a-InGaZnO (In:Ga:Zn = 1:1:4), Zn atom (bonded to 4 O; to 5 O without the defect; 2.45 Å from the defect) at an O vacancy holding one H (charge -1; as H on metal; the missing O was bonded to 1 In and 3 Zn; nearest metals Ga at 1.5 Å, In at 1.8 Å, Zn at 2.5 Å, Zn at 2.6 Å and Zn at 3.3 Å); HSE06 on r²SCAN geometries (remark: such values missed their lab check; a learned potential made the glass; metals trap two of the electrons, and in HSE06 such forms are almost never as stable as charge +1); ⁶⁷Zn NQCC (C_Q): 29.5 MHz
low-density a-InGaZnO4 (ρ = 5.53 g/cm³), Zn atom (bonded to 4 O; 2.97 Å from the defect) at interstitial H (charge -1; as H on metal; nearest metals Zn at 1.6 Å, Ga at 2.0 Å, Zn at 3.0 Å, Zn at 3.1 Å and In at 3.2 Å); LAK on r²SCAN geometries (remark: such values missed their lab check; a learned potential made the glass; usually not the lowest form at this charge); ⁶⁷Zn NQCC (C_Q): -21.9 MHz
a-InGaZnO (In:Ga:Zn = 1:3:2), Zn atom (bonded to 4 O; to 5 O without the defect; 2.28 Å from the defect) at an O vacancy (charge 0; the missing O was bonded to 1 In, 1 Ga and 2 Zn; nearest metals Ga at 1.5 Å, Zn at 1.5 Å, Zn at 2.3 Å, In at 2.7 Å and Ga at 3.4 Å); LAK on r²SCAN geometries (remark: such values missed their lab check; a learned potential made the glass); ⁶⁷Zn NQCC (C_Q): 27.9 MHz
a-InGaZnO (In:Ga:Zn = 1:1:2), Zn atom (bonded to 4 O at 1.93 to 2.03 Å), melt-quench model no. 3, without defects; LAK on r²SCAN geometries (remark: such values missed their lab check; a learned potential made the glass; the sign means little, as η is near 1); ⁶⁷Zn NQCC (C_Q): -15.3 MHz
amorphous In-Ga-Zn oxide (In:Ga:Zn = 1:3:6), Zn atom (bonded to 3 O; to 4 O without the defect; 1.75 Å from the defect) at an O vacancy (charge 0; the missing O was bonded to 1 In and 2 Zn; nearest metals Zn at 1.6 Å, Zn at 1.7 Å, In at 1.9 Å, Zn at 3.0 Å and Zn at 3.0 Å); DFT (r2SCAN) (remark: such values missed their lab check; a learned potential made the glass; the sign means little, as η is near 1); ⁶⁷Zn NQCC (C_Q): 14.2 MHz; EFG asymmetry parameter η: 0.97
amorphous In-Ga-Zn oxide (In:Ga:Zn = 2:1:2), Zn atom (with a share of the trapped electrons; neighbours O at 1.98 and 2.07 Å; nearest metal Zn at 2.41 Å; 2.55 Å from the defect) at an O vacancy holding one H (charge -1; as H on metal; the missing O was bonded to 2 In and 2 Zn; nearest metals In at 2.2 Å, In at 2.2 Å, Zn at 2.5 Å, Zn at 2.9 Å and Zn at 3.0 Å); LAK on r²SCAN geometries (remark: such values missed their lab check; a learned potential made the glass; it may ionize in a larger cell; metals trap two of the electrons, and in HSE06 such forms are almost never as stable as charge +1; includes a lasting rearrangement of the glass); ⁶⁷Zn NQCC (C_Q): 36.2 MHz; EFG asymmetry parameter η: 0.52
a-InGaZnO (In:Ga:Zn = 10:1:1), Zn atom (bonded to 4 O; 3.05 Å from the defect) at an O vacancy holding one H (charge +1; as H on metal; the missing O was bonded to 3 In; nearest metals In at 2.1 Å, In at 2.3 Å, In at 2.4 Å, In at 2.9 Å and Zn at 3.2 Å); DFT (r2SCAN) (remark: such values missed their lab check; a learned potential made the glass); ⁶⁷Zn NQCC (C_Q): 18.2 MHz; EFG asymmetry parameter η: 0.87
amorphous indium-zinc oxide (1:3 In:Zn), Zn atom (bonded to 4 O; 3.66 Å from the defect) at an O vacancy holding two H (charge 0; as two H on metals; the missing O was bonded to 3 In and 1 Zn; nearest metals In at 2.1 Å, Zn at 2.1 Å, In at 2.2 Å, In at 2.6 Å and Zn at 2.9 Å); LAK on r²SCAN geometries (remark: such values missed their lab check; a learned potential made the glass); ⁶⁷Zn NQCC (C_Q): -24.8 MHz
a-InGaZnO (In:Ga:Zn = 2:2:1), Zn atom (bonded to 4 O at 1.93 to 2.00 Å), melt-quench model no. 3, without defects; LAK on r²SCAN geometries (remark: such values missed their lab check; a learned potential made the glass); ⁶⁷Zn NQCC (C_Q): 15.3 MHz
a-InGaZnO (In:Ga:Zn = 3:1:2), Zn atom (bonded to 4 O; 3.41 Å from the defect) at an O vacancy holding one H (charge -1; as H on metal; the missing O was bonded to 2 In and 1 Ga; nearest metals Ga at 1.8 Å, In at 2.2 Å, In at 2.4 Å, Ga at 3.4 Å and Zn at 3.5 Å); LAK on r²SCAN geometries (remark: such values missed their lab check; a learned potential made the glass; it may ionize in a larger cell; metals trap two of the electrons, and in HSE06 such forms are almost never as stable as charge +1); ⁶⁷Zn NQCC (C_Q): 14.8 MHz
amorphous indium-zinc oxide (1:2 In:Zn), Zn atom (bonded to 4 O at 1.89 to 2.04 Å), melt-quench model no. 1, without defects; LAK on r²SCAN geometries (remark: such values missed their lab check; a learned potential made the glass); ⁶⁷Zn NQCC (C_Q): -18.4 MHz
amorphous gallium-zinc oxide (1:1 Ga:Zn), Zn atom (bonded to 4 O; 3.71 Å from the defect) at an O vacancy holding one H (charge +1; as H on metal; the missing O was bonded to 2 Ga and 1 Zn; nearest metals Zn at 1.9 Å, Ga at 2.1 Å, Ga at 2.2 Å, Ga at 3.2 Å and Zn at 3.2 Å); DFT (r2SCAN) (remark: such values missed their lab check; a learned potential made the glass); ⁶⁷Zn NQCC (C_Q): 21.2 MHz; EFG asymmetry parameter η: 0.80
a-InGaZnO (In:Ga:Zn = 5:1:3), Zn atom (bonded to 4 O at 1.93 to 2.04 Å) (the higher in coupling of 2 such), melt-quench model no. 3, without defects; HSE06 on r²SCAN geometries (remark: such values missed their lab check; a learned potential made the glass); ⁶⁷Zn NQCC (C_Q): 20.7 MHz
amorphous gallium-zinc oxide (1:2 Ga:Zn), Zn atom (bonded to 4 O; 2.44 Å from the defect) at interstitial H (charge -1; as a hydroxyl; nearest metals Ga at 2.3 Å, Zn at 2.3 Å, Zn at 2.4 Å, Zn at 2.6 Å and Zn at 2.7 Å); LAK on r²SCAN geometries (remark: such values missed their lab check; a learned potential made the glass; metals trap two of the electrons, and in HSE06 such forms are almost never as stable as charge +1; includes a lasting rearrangement of the glass; the sign means little, as η is near 1); ⁶⁷Zn NQCC (C_Q): -27.3 MHz
amorphous In-Zn oxide (In:Zn = 1:5), Zn atom (bonded to 4 O; 3.07 Å from the defect) at an O vacancy holding two H (charge 0; as two H on metals; the missing O was bonded to 1 In and 3 Zn; nearest metals Zn at 2.0 Å, Zn at 2.1 Å, In at 2.4 Å, Zn at 2.6 Å and Zn at 2.6 Å); LAK on r²SCAN geometries (remark: such values missed their lab check; a learned potential made the glass); ⁶⁷Zn NQCC (C_Q): 20.8 MHz
a-InGaZnO (In:Ga:Zn = 4:2:3), Zn atom (bonded to 5 O at 2.00 to 2.17 Å), melt-quench model no. 3, without defects; HSE06 on r²SCAN geometries (remark: such values missed their lab check; a learned potential made the glass); ⁶⁷Zn NQCC (C_Q): 13.5 MHz
a-InGaZnO (In:Ga:Zn = 1:2:1), Zn atom (bonded to 4 O; to 5 O without the defect; 2.24 Å from the defect) at an O vacancy (charge +2; the missing O was bonded to 2 Ga and 1 Zn; nearest metals Zn at 2.2 Å, Ga at 2.3 Å, Ga at 2.3 Å, Ga at 3.0 Å and Ga at 3.2 Å); HSE06 on r²SCAN geometries (remark: such values missed their lab check; a learned potential made the glass); ⁶⁷Zn NQCC (C_Q): 28.6 MHz
amorphous gallium-zinc oxide (1:5 Ga:Zn), Zn atom (bonded to 4 O; 2.57 Å from the defect) at interstitial H (charge -1; as a hydroxyl; nearest metals Zn at 2.5 Å, Zn at 2.6 Å, Zn at 2.7 Å, Zn at 3.0 Å and Zn at 3.0 Å); LAK on r²SCAN geometries (remark: such values missed their lab check; a learned potential made the glass; it may ionize in a larger cell; metals trap two of the electrons, and in HSE06 such forms are almost never as stable as charge +1); ⁶⁷Zn NQCC (C_Q): 22.5 MHz
a-InGaZnO (In:Ga:Zn = 2:1:3), Zn atom (bonded to 4 O; 2.70 Å from the defect) at interstitial H (charge -1; as a hydroxyl; nearest metals Ga at 2.4 Å, Zn at 2.5 Å, Zn at 2.5 Å, In at 2.5 Å and Zn at 2.6 Å); HSE06 on r²SCAN geometries (remark: such values missed their lab check; a learned potential made the glass; it may ionize in a larger cell; metals trap two of the electrons, and in HSE06 such forms are almost never as stable as charge +1; includes a lasting rearrangement of the glass); ⁶⁷Zn NQCC (C_Q): 19.5 MHz
a-InGaZnO (In:Ga:Zn = 5:1:6), Zn atom (bonded to 4 O at 1.91 to 2.05 Å), melt-quench model no. 3, without defects; DFT (r2SCAN) (remark: such values missed their lab check; a learned potential made the glass); ⁶⁷Zn NQCC (C_Q): -19.6 MHz; EFG asymmetry parameter η: 0.50
amorphous indium-zinc oxide (2:1 In:Zn), Zn atom (bonded to 4 O; 3.66 Å from the defect) at an O vacancy (charge +2; the missing O was bonded to 3 In; nearest metals In at 2.1 Å, In at 2.6 Å, In at 3.4 Å, In at 3.5 Å and In at 3.5 Å); DFT (r2SCAN) (remark: such values missed their lab check; a learned potential made the glass); ⁶⁷Zn NQCC (C_Q): -20.5 MHz; EFG asymmetry parameter η: 0.81
amorphous indium-zinc oxide (1:1 In:Zn), Zn atom (bonded to 4 O; 2.09 Å from the defect) at an O vacancy holding one H (charge +1; as H on metal; the missing O was bonded to 2 In and 1 Zn; nearest metals In at 2.0 Å, Zn at 2.1 Å, In at 2.2 Å, In at 3.1 Å and Zn at 3.7 Å); DFT (r2SCAN) (remark: such values missed their lab check; a learned potential made the glass); ⁶⁷Zn NQCC (C_Q): -23.5 MHz; EFG asymmetry parameter η: 0.61
a-InGaZnO (In:Ga:Zn = 4:1:1), Zn atom (bonded to 4 O; 3.20 Å from the defect) at interstitial H (charge -1; as a hydroxyl; nearest metals Zn at 2.2 Å, In at 2.4 Å, In at 2.6 Å, Ga at 2.7 Å and Zn at 3.2 Å); LAK on r²SCAN geometries (remark: such values missed their lab check; a learned potential made the glass; the structure isn't a minimum in HSE06; metals trap two of the electrons, and in HSE06 such forms are almost never as stable as charge +1; includes a lasting rearrangement of the glass); ⁶⁷Zn NQCC (C_Q): 27.2 MHz